Computed values

At the r2SCAN level, Ba2MgGe2 in P4/mbm shows a mean atomic volume of 31 A^3/atom.